{"formula": "adsorbate-free Ru(0001)", "case": "band of the symmetric Mo-Cl stretch of Cl bonded to Mo and Ru (one mode per cell) at the reacting site after the step MoCl3* → MoCl2* + Cl* (earlier: MoCl5 dissociates at its bond to Cl, then the fragment gives Cl to the face), in-plane cell area of 1.0 nm²", "xc": "GGA-PBEsol", "remark": "other bonds also changed, which the equation doesn't show; the product may have lower forms", "average interatomic distance in the bonds that stretch [Å]": 2.337}
{"formula": "gas-phase ligand-exchange TS for WH2(O)F2 + SiH4 → WH3(O)F + SiH3F", "case": "along the singlet reaction coordinate", "xc": "ωB97X-V", "length of the breaking W–F bond [Å]": 2.11, "breaking-bond W-F MBO": 0.40, "length of the breaking Si–H bond [Å]": 1.70, "breaking-bond Si-H MBO": 0.44, "r_W–H (forming bond) [Å]": 1.81, "Mayer bond order of the forming W-H bond": 0.51}
{"formula": "otherwise H-covered diamond(111)", "case": "reaction BH2* → BH* + H* (decomposition of an adsorbed fragment; the group's H moves to a surface C atom that is two bonds from its site) at two neighbouring top atoms (C-BH2 and bare C), in-plane supercell area of 0.88 nm²", "xc": "transition-state theory on HSE06-D3(BJ)//r2SCAN+rVV10 with a CCSD(T) cluster correction", "remark": "r2SCAN+rVV10 missed its lab check on barriers", "lg(k/s⁻¹) for passage through the transition state at 700 °C": 7.2, "lg(k/s⁻¹) for passage through the transition state at 900 °C": 8.1, "lg(k/s⁻¹) for passage through the transition state at 1100 °C": 8.8}
{"formula": "amorphous In-Ga oxide (In:Ga = 2:1)", "case": "nearest metal to an H on metal at interstitial H (charge -1)", "xc": "r2SCAN ΔSCF", "remark": "not checked against measurements; a learned potential made the glass; some sites include a lasting rearrangement of the glass; most sites probably have a lower form", "1-standard-deviation spread of the In 3d XPS chemical shift over the 21 sites at which that atom is indium [eV]": 0.27}